Relaxed structures from a DFT study of Ge on Ga's site at the perfect basal screw dislocation in GaN (P63mc)

They can include metastable forms and reference structures, such as a clean host or a free molecule. Learned potentials proposed many of the starting structures, and made any amorphous part.

The defect in the dipole's cell (Ga287GeN288, charge +1), relaxed in r2SCAN:
576
Lattice="16.6421 -15.5336 1.5917 16.5744 15.5336 -1.592 0 0 12.7345" pbc="T T T"
N 23.269 7.443 -0.689
Ga 10.367 8.079 -0.627
N 12.206 7.452 -0.476
Ga 21.432 8.094 -0.517
N 21.436 10.045 -0.496
Ga 12.214 10.663 -0.489
N 21.435 4.869 -0.409
Ga 12.22 5.498 -0.417
N 17.739 7.458 -0.409
Ga 15.9 8.091 -0.4
N 15.9 10.041 -0.402
Ga 17.741 10.68 -0.397
Ga 21.408 2.921 -0.251
N 15.906 4.865 -0.314
Ga 17.74 5.51 -0.325
N 17.734 12.631 -0.322
Ga 15.897 13.266 -0.297
N 12.204 2.263 -0.184
N 17.725 2.274 -0.138
Ga 15.891 2.916 -0.146
N 15.929 -0.319 0.137
Ga 17.753 0.329 0.114
N 21.446 -0.32 0.206
Ga 12.24 0.317 0.181
N 3.86 2.276 0.209
Ga 29.745 2.914 0.195
N 17.771 -2.904 0.326
Ga 15.927 -2.268 0.301
Ga 23.248 0.348 0.305
N 26.001 2.235 0.345
N 12.246 -2.918 0.39
Ga 21.438 -2.262 0.418
N 10.43 -0.324 0.378
Ga 10.413 -2.268 0.533
N 23.319 -2.879 0.587
Ga 7.61 2.902 0.562
N 7.613 4.854 0.613
Ga 26.052 5.492 0.627
N 10.404 -5.499 0.653
Ga 23.308 -4.875 0.659
N 27.008 -5.491 0.935
Ga 6.701 -4.846 0.938
N 9.431 7.447 0.95
Ga 24.202 8.088 0.882
N 6.691 -2.892 0.965
Ga 24.219 2.901 1.023
N 24.221 4.845 0.976
Ga 9.444 5.488 0.965
Ga 27.027 -2.26 1.086
N 20.502 7.459 1.088
Ga 13.137 8.084 1.124
N 13.136 10.035 1.108
Ga 20.506 10.681 1.113
N 28.843 -2.92 1.198
Ga 4.854 -2.27 1.175
N 27.044 -0.328 1.235
N 9.393 2.249 1.242
N 13.148 4.86 1.198
Ga 20.502 5.512 1.184
N 14.976 7.453 1.192
Ga 18.663 8.096 1.176
N 18.665 10.045 1.186
Ga 14.978 10.674 1.191
Ga 6.644 0.35 1.319
N 18.666 4.872 1.272
Ga 14.983 5.502 1.264
N 14.971 12.624 1.277
Ga 18.659 13.268 1.278
N 4.838 -0.318 1.392
Ga 28.86 0.321 1.42
N 20.472 2.273 1.381
Ga 13.135 2.911 1.398
Ga 18.645 2.923 1.431
N 32.536 -0.318 1.458
Ga 1.15 0.329 1.482
N 14.969 2.27 1.46
N 15.001 -13.264 1.725
N 18.687 -0.318 1.731
Ga 14.998 0.322 1.711
Ga 18.679 -12.612 1.753
N 13.176 -0.323 1.788
Ga 20.504 0.343 1.751
N 28.812 2.261 1.777
Ga 4.794 2.925 1.841
N 18.697 -10.661 1.913
Ga 15.015 -10.03 1.921
N 15.01 -2.91 1.908
Ga 18.691 -2.267 1.91
Ga 26.989 2.909 1.944
N 13.179 -10.675 1.986
Ga 20.533 -10.023 2.001
N 15.008 -8.081 1.993
Ga 18.692 -7.441 2.01
N 18.699 -5.488 2
Ga 15.008 -4.859 1.994
N 20.543 -2.903 2.011
Ga 13.17 -2.272 1.955
N 24.295 -0.314 2.028
Ga 9.445 0.318 1.961
N 6.59 2.244 2.026
N 20.534 -8.071 2.097
Ga 13.167 -7.447 2.061
N 13.171 -5.499 2.075
Ga 20.535 -4.859 2.078
N 9.464 -8.092 2.233
N 9.464 -2.906 2.166
N 26.995 4.848 2.178
Ga 6.663 5.487 2.195
Ga 24.235 -7.454 2.304
N 24.24 -5.488 2.27
Ga 9.472 -4.855 2.258
Ga 24.26 -2.247 2.257
N 7.634 -5.493 2.507
Ga 26.081 -4.864 2.522
Ga 7.64 -2.256 2.546
N 23.269 7.442 2.494
N 26.069 -2.91 2.613
N 10.388 4.852 2.596
Ga 23.271 5.491 2.58
Ga 10.368 8.079 2.558
N 23.197 2.238 2.744
N 12.207 7.45 2.708
Ga 21.432 8.093 2.666
N 21.436 10.044 2.688
Ga 12.213 10.665 2.696
N 3.922 -2.901 2.766
Ga 29.781 -2.272 2.825
N 7.687 -0.311 2.758
Ga 26.057 0.327 2.834
Ga 10.378 2.906 2.832
N 21.431 4.876 2.775
Ga 12.221 5.498 2.766
N 17.739 7.458 2.775
Ga 15.899 8.091 2.784
N 15.9 10.041 2.781
Ga 17.74 10.68 2.786
Ga 21.401 2.929 2.935
N 15.906 4.865 2.869
Ga 17.741 5.509 2.858
N 17.734 12.631 2.861
Ga 15.897 13.266 2.887
N 2.077 -0.315 3.049
N 29.785 -0.325 2.994
Ga 3.902 0.339 3.033
N 12.204 2.263 2.999
N 17.725 2.274 3.045
Ga 15.891 2.915 3.037
Ga 31.613 0.323 3.069
N 17.757 -13.259 3.323
Ga 15.927 -12.618 3.332
N 15.929 -0.319 3.321
Ga 17.753 0.329 3.296
N 21.446 -0.319 3.389
Ga 12.24 0.317 3.364
N 3.86 2.276 3.393
Ga 29.746 2.914 3.38
N 15.937 -10.669 3.5
Ga 17.773 -10.026 3.511
N 17.773 -2.904 3.509
Ga 15.929 -2.268 3.484
Ga 23.249 0.356 3.466
N 26.001 2.246 3.531
N 21.463 -10.655 3.594
Ga 12.254 -10.033 3.602
N 17.771 -8.075 3.595
Ga 15.93 -7.443 3.585
N 15.934 -5.493 3.588
Ga 17.77 -4.856 3.584
N 12.247 -2.918 3.574
Ga 21.459 -2.268 3.61
N 10.43 -0.324 3.561
N 12.239 -8.084 3.66
Ga 21.463 -7.446 3.704
N 21.469 -5.489 3.684
Ga 12.244 -4.865 3.673
Ga 10.413 -2.268 3.716
Ga 7.609 2.902 3.745
Ga 10.399 -7.449 3.811
N 10.404 -5.499 3.836
Ga 23.305 -4.855 3.845
N 23.297 -2.895 3.811
N 7.613 4.854 3.796
Ga 26.052 5.493 3.811
N 23.302 -8.088 3.873
N 27.012 -5.499 4.123
Ga 6.701 -4.847 4.121
N 6.69 -2.892 4.148
Ga 9.444 5.487 4.148
N 9.431 7.444 4.134
Ga 24.202 8.088 4.065
Ga 24.218 2.909 4.205
N 24.221 4.853 4.162
Ga 27.027 -2.268 4.254
N 20.501 7.462 4.272
Ga 13.137 8.084 4.307
N 13.138 10.034 4.293
Ga 20.505 10.681 4.296
N 28.853 -2.92 4.388
Ga 4.854 -2.27 4.359
N 27.039 -0.326 4.408
N 9.393 2.249 4.426
N 13.148 4.859 4.381
Ga 14.983 5.502 4.447
Ga 20.5 5.516 4.368
N 14.976 7.453 4.375
Ga 18.662 8.096 4.36
N 18.664 10.046 4.37
Ga 14.978 10.674 4.375
Ga 6.644 0.35 4.502
N 18.665 4.872 4.456
N 14.974 12.624 4.463
Ga 18.658 13.268 4.462
N 4.838 -0.319 4.575
N 32.536 -0.319 4.643
Ga 28.854 0.319 4.601
N 14.969 2.27 4.643
N 20.468 2.275 4.566
Ga 13.135 2.911 4.581
Ga 18.643 2.924 4.615
Ga 1.15 0.328 4.666
N 15.001 -13.264 4.909
Ga 18.679 -12.612 4.937
N 18.685 -0.317 4.914
Ga 14.998 0.322 4.894
Ga 20.503 0.343 4.928
N 13.176 -0.323 4.971
N 28.812 2.261 4.961
Ga 4.794 2.925 5.025
N 18.697 -10.661 5.097
Ga 15.015 -10.03 5.105
N 15.011 -2.91 5.091
Ga 13.171 -2.272 5.139
Ga 18.691 -2.266 5.095
Ga 9.445 0.318 5.144
Ga 26.989 2.91 5.126
N 13.179 -10.675 5.17
Ga 20.533 -10.023 5.184
N 15.008 -8.081 5.177
Ga 13.167 -7.447 5.244
Ga 18.693 -7.44 5.193
N 18.698 -5.488 5.185
Ga 15.008 -4.859 5.178
N 20.533 -2.902 5.201
N 24.298 -0.316 5.204
N 6.59 2.244 5.21
N 20.534 -8.072 5.281
N 13.172 -5.499 5.259
Ga 20.535 -4.857 5.259
N 9.463 -2.906 5.349
N 9.465 -8.091 5.417
Ga 9.472 -4.855 5.441
Ga 24.25 -2.258 5.423
N 26.996 4.85 5.362
Ga 6.663 5.487 5.377
Ga 24.237 -7.452 5.486
N 24.242 -5.491 5.456
N 7.634 -5.493 5.691
Ga 26.082 -4.861 5.703
Ga 7.64 -2.256 5.73
N 23.269 7.444 5.678
Ga 10.368 8.078 5.739
N 26.069 -2.908 5.797
N 10.389 4.852 5.78
Ga 23.27 5.494 5.764
Ga 21.432 8.095 5.849
N 7.687 -0.311 5.942
N 23.195 2.243 5.927
Ga 12.221 5.497 5.949
N 12.208 7.45 5.892
N 21.436 10.046 5.871
Ga 12.214 10.665 5.879
N 3.921 -2.901 5.95
Ga 29.783 -2.273 6.008
Ga 26.057 0.322 6.007
Ga 10.378 2.906 6.016
N 21.43 4.878 5.959
Ga 17.74 5.51 6.042
N 17.739 7.459 5.959
Ga 15.899 8.091 5.967
N 15.9 10.041 5.966
Ga 17.74 10.681 5.97
N 17.733 12.631 6.046
Ga 21.398 2.932 6.117
N 15.905 4.865 6.053
Ga 15.896 13.265 6.072
N 2.077 -0.315 6.233
N 29.784 -0.325 6.177
Ga 3.902 0.339 6.216
N 12.205 2.263 6.183
N 17.723 2.274 6.229
Ga 15.89 2.916 6.22
Ga 31.611 0.322 6.252
N 17.757 -13.259 6.506
Ga 15.927 -12.618 6.516
N 15.927 -0.319 6.504
Ga 12.24 0.317 6.548
Ga 17.751 0.329 6.479
N 21.445 -0.319 6.572
Ga 23.244 0.36 6.623
N 3.86 2.276 6.577
Ga 29.745 2.914 6.562
N 15.937 -10.669 6.683
Ga 17.773 -10.026 6.694
N 17.773 -2.904 6.695
Ga 15.929 -2.268 6.668
N 10.43 -0.324 6.745
N 26 2.246 6.715
N 21.463 -10.655 6.777
Ga 12.254 -10.032 6.786
N 12.24 -8.084 6.843
N 17.771 -8.075 6.778
Ga 15.93 -7.443 6.769
N 15.934 -5.493 6.772
Ga 17.771 -4.855 6.767
N 12.247 -2.918 6.757
Ga 21.462 -2.269 6.792
Ga 21.464 -7.445 6.886
N 21.471 -5.488 6.867
Ga 12.243 -4.865 6.856
Ga 10.413 -2.268 6.9
Ga 7.61 2.902 6.928
Ga 10.399 -7.448 6.994
N 10.404 -5.498 7.02
Ga 23.307 -4.853 7.026
N 23.301 -2.893 7.017
N 7.613 4.854 6.979
Ga 26.053 5.495 6.994
N 23.303 -8.088 7.057
Ga 24.202 8.088 7.249
N 27.013 -5.5 7.307
Ga 6.701 -4.847 7.305
N 6.69 -2.892 7.332
N 24.221 4.854 7.346
Ga 9.444 5.487 7.332
N 9.431 7.445 7.317
Ga 27.029 -2.268 7.424
Ga 24.221 2.911 7.383
Ga 4.854 -2.27 7.542
N 20.501 7.463 7.456
Ga 13.137 8.084 7.49
Ga 18.661 8.097 7.543
N 13.137 10.035 7.478
Ga 20.505 10.681 7.48
N 28.854 -2.92 7.573
N 27.038 -0.325 7.591
N 9.393 2.249 7.609
N 13.148 4.86 7.565
N 18.664 4.873 7.64
Ga 14.983 5.502 7.631
Ga 20.499 5.518 7.551
N 14.976 7.453 7.559
N 18.664 10.046 7.553
Ga 14.978 10.673 7.559
N 14.97 12.624 7.649
Ga 18.659 13.268 7.646
Ga 6.644 0.35 7.686
N 20.467 2.276 7.75
N 4.838 -0.319 7.759
N 32.534 -0.319 7.827
Ga 1.149 0.328 7.85
Ga 28.853 0.319 7.782
N 14.969 2.27 7.828
Ga 13.135 2.911 7.765
Ga 18.641 2.925 7.798
N 15.001 -13.264 8.092
Ga 18.679 -12.612 8.12
N 18.683 -0.318 8.098
Ga 14.998 0.322 8.078
Ga 20.496 0.345 8.104
N 28.811 2.261 8.145
N 13.176 -0.323 8.155
Ga 4.794 2.925 8.208
N 18.697 -10.661 8.28
Ga 15.015 -10.03 8.289
N 15.009 -2.91 8.275
Ga 13.169 -2.272 8.322
Ga 18.692 -2.267 8.279
Ga 9.445 0.318 8.328
Ga 26.988 2.911 8.308
N 13.179 -10.675 8.354
Ga 20.533 -10.022 8.367
N 15.008 -8.081 8.36
Ga 13.167 -7.447 8.428
Ga 18.693 -7.44 8.377
N 13.171 -5.499 8.443
N 18.7 -5.487 8.369
Ga 15.007 -4.859 8.361
Ga 20.537 -4.858 8.441
N 20.544 -2.902 8.391
N 24.302 -0.313 8.396
N 6.59 2.244 8.393
N 20.534 -8.07 8.465
N 9.463 -2.905 8.533
N 26.995 4.849 8.546
N 9.464 -8.09 8.6
N 24.243 -5.487 8.643
Ga 9.472 -4.855 8.625
Ga 24.268 -2.25 8.597
Ga 6.662 5.485 8.56
Ga 24.237 -7.453 8.668
N 7.634 -5.492 8.874
Ga 26.085 -4.862 8.882
Ga 7.64 -2.256 8.913
Ga 23.271 5.493 8.948
N 23.269 7.444 8.863
Ga 10.369 8.076 8.921
N 26.074 -2.907 8.977
N 10.389 4.852 8.964
Ga 21.432 8.094 9.034
N 3.921 -2.901 9.134
N 7.687 -0.311 9.125
N 23.192 2.248 9.111
N 21.429 4.879 9.142
Ga 12.221 5.497 9.133
N 12.207 7.451 9.075
N 17.739 7.459 9.143
N 15.9 10.041 9.149
N 21.436 10.045 9.055
Ga 12.214 10.663 9.063
Ga 29.779 -2.273 9.192
Ga 26.06 0.329 9.187
Ga 10.378 2.906 9.199
N 15.906 4.865 9.237
Ga 17.741 5.51 9.226
Ga 15.9 8.091 9.151
Ga 17.74 10.681 9.154
N 17.733 12.631 9.23
Ga 21.393 2.937 9.3
Ga 15.897 13.266 9.255
N 2.077 -0.315 9.416
N 29.78 -0.326 9.362
Ga 3.902 0.339 9.4
Ga 31.609 0.322 9.435
N 12.205 2.263 9.366
N 17.725 2.274 9.414
Ga 15.891 2.916 9.405
N 17.757 -13.259 9.69
Ga 15.926 -12.618 9.699
N 15.928 -0.318 9.688
Ga 12.24 0.317 9.732
Ga 17.752 0.33 9.664
Ga 29.745 2.914 9.745
N 21.438 -0.323 9.756
Ga 23.214 0.373 9.77
N 3.86 2.276 9.76
N 15.937 -10.669 9.867
Ga 17.773 -10.026 9.878
N 12.246 -2.918 9.941
N 17.77 -2.904 9.876
Ga 15.927 -2.268 9.851
N 10.43 -0.324 9.929
N 25.999 2.244 9.899
N 21.463 -10.655 9.961
Ga 12.254 -10.032 9.969
N 12.239 -8.084 10.027
N 17.771 -8.075 9.962
Ga 15.929 -7.443 9.952
N 15.934 -5.493 9.955
Ga 12.243 -4.865 10.04
Ga 17.769 -4.855 9.951
Ga 21.452 -2.264 9.983
Ga 21.464 -7.445 10.07
N 21.476 -5.482 10.052
Ga 10.413 -2.268 10.084
Ga 7.609 2.902 10.112
N 23.302 -8.088 10.239
Ga 10.399 -7.448 10.178
N 10.404 -5.499 10.204
Ga 23.314 -4.876 10.217
N 23.341 -2.881 10.247
N 7.613 4.856 10.163
Ga 26.052 5.493 10.178
Ga 24.202 8.088 10.433
N 27.012 -5.497 10.49
Ga 6.701 -4.846 10.489
N 6.691 -2.892 10.515
N 24.221 4.849 10.529
Ga 9.445 5.485 10.516
N 9.432 7.444 10.501
Ga 27.027 -2.261 10.593
Ga 24.222 2.906 10.571
N 20.502 7.461 10.641
Ga 4.854 -2.27 10.726
N 13.148 4.86 10.749
Ga 20.501 5.515 10.738
N 14.976 7.453 10.743
Ga 13.137 8.083 10.674
Ga 18.662 8.096 10.727
N 13.138 10.035 10.66
N 18.665 10.046 10.737
Ga 14.979 10.674 10.742
Ga 20.506 10.681 10.664
N 28.84 -2.92 10.762
N 27.03 -0.323 10.78
N 9.393 2.25 10.793
N 18.666 4.872 10.824
Ga 14.983 5.502 10.815
N 14.971 12.624 10.83
Ga 18.659 13.268 10.829
N 4.838 -0.318 10.942
Ga 6.644 0.35 10.869
N 20.47 2.274 10.933
Ga 13.135 2.912 10.949
N 32.535 -0.318 11.009
Ga 1.149 0.328 11.033
Ga 28.852 0.321 10.967
N 14.969 2.27 11.011
Ga 18.643 2.924 10.984
N 15 -13.264 11.276
Ga 18.679 -12.612 11.304
N 13.176 -0.323 11.339
N 18.686 -0.317 11.282
Ga 14.998 0.322 11.262
Ga 20.502 0.346 11.301
N 28.811 2.261 11.327
Ga 4.794 2.925 11.392
N 13.179 -10.675 11.538
N 18.697 -10.66 11.464
Ga 15.015 -10.03 11.472
N 15.008 -8.081 11.544
Ga 15.007 -4.859 11.545
N 15.01 -2.909 11.459
Ga 13.169 -2.272 11.506
Ga 18.683 -2.266 11.46
Ga 9.445 0.318 11.511
Ga 26.988 2.909 11.491
Ga 20.533 -10.022 11.551
N 20.534 -8.069 11.647
Ga 13.167 -7.447 11.612
Ga 18.691 -7.441 11.56
N 13.171 -5.499 11.626
N 18.699 -5.488 11.552
Ga 20.534 -4.859 11.626
N 20.531 -2.903 11.564
N 24.3 -0.395 11.626
N 6.59 2.245 11.577
N 9.463 -2.906 11.717
N 26.994 4.847 11.73
Ga 6.662 5.484 11.746
N 9.464 -8.092 11.784
N 24.242 -5.502 11.826
Ga 9.472 -4.855 11.809
Ge 24.25 -2.261 11.804
Ga 24.236 -7.468 11.853
N 7.634 -5.493 12.058
Ga 26.077 -4.886 12.065
N 26.009 -2.898 12.136
Ga 7.641 -2.255 12.097
N 10.389 4.852 12.148
Ga 23.272 5.493 12.131
N 3.922 -2.901 12.317
N 7.687 -0.311 12.309
N 23.208 2.21 12.291
Ga 29.782 -2.27 12.374
Ga 26.079 0.319 12.395
Ga 10.378 2.906 12.383
N 29.782 -0.323 12.544
N 2.077 -0.315 12.599
Ga 3.902 0.339 12.583
Ga 31.611 0.323 12.618
N 17.756 -13.259 12.873
Ga 15.926 -12.618 12.882
N 15.937 -10.669 13.051
N 21.462 -10.655 13.144
Ga 17.773 -10.026 13.062
N 17.771 -8.075 13.145
Ga 15.929 -7.443 13.136
N 15.934 -5.493 13.138
Ga 17.77 -4.855 13.135
Ga 12.253 -10.033 13.153
N 12.239 -8.085 13.211
N 21.472 -5.484 13.235
Ga 12.243 -4.865 13.224
Ga 21.463 -7.447 13.255
N 23.301 -8.089 13.425
Ga 10.399 -7.449 13.362
